Calculated properties

formula & system & method & remark & result \\
\hline
gaseous CaH & name: calcium monohydride & binary-encounter-Bethe (BEB) theory on Hartree-Fock orbitals with an ωB97M-V threshold & not checked against measurements & Maxwellian-averaged ionization rate coefficient at an electron temperature of 2 eV 3.6e-15 m³/s; Maxwellian-averaged ionization rate coefficient at an electron temperature of 3 eV 1.2e-14 m³/s; Maxwellian-averaged ionization rate coefficient at an electron temperature of 5 eV 3.7e-14 m³/s; Maxwellian-averaged ionization rate coefficient at an electron temperature of 10 eV 9.7e-14 m³/s \\
interfacial O in the Rh(111)/Ti-TiN(111) coincidence interface (Ti-terminated TiN) & one impurity atom per 1.00 nm², near-coincidence match of 16:13 surface cells, in-plane rotation 13.9°, misfit accommodated by straining TiN -0.4% and -0.4% & DFT (PBEsol) & the same calculation in r2SCAN missed its lab check; an idealized interface, with no sites tried inside the TiN; the conductor would break within itself first & ΔW_sep per solute atom (Rice-Wang), solute on the Rh fracture surface, negative for embrittlement -0.65 eV \\
solid W(C5H4tBu)2H2 & molecular crystal, space group P-1, 2 formula units per primitive cell, hypothetical packing copied from the Mo analogue & r²SCAN-D4//rev-vdW-DF2 & the same calculation in rev-vdW-DF2 missed its lab check on differences between like compounds & electronic sublimation energy (no vibrational corrections) 107.7 kJ/mol; sublimation enthalpy at 298 K, estimated as the static lattice energy magnitude minus 2RT 102.8 kJ/mol; D4 dispersion correction to the static sublimation energy 74.4 kJ/mol \\
reaction dmbd* + O* → CH3C(CH)C(CH2)CH3* + OH* on Ru(10-15) & dmbd: 2,3-dimethylbutadiene & r²SCAN+rVV10//rev-vdW-DF2 & the same calculation in rev-vdW-DF2 missed its lab check & reaction barrier referenced to the separately adsorbed reactants 1.86 eV \\